Calculated properties

When the (100) surface of SrCu2As2 [I4/mmm] (6.2 Å film) is calculated with SevenNet-0 (machine-learned potential), the specific surface energy is 0.59 J/m2.